Simulation summary

Measurements on SrRuO3 (perovskite) find a saturation moment per atom of 0.32 μB (approximate, ground state). When tetragonal SrRuO$_3$ in I4/mcm is calculated with DFT-LDA, the net magnetic moment is 0.25 μB per atom. When CuCrO$_2$ in Cmcm (+3% strain applied along the [100] axis) is calculated with DFT-LDA, the net magnetic moment is 0.00 μB per atom.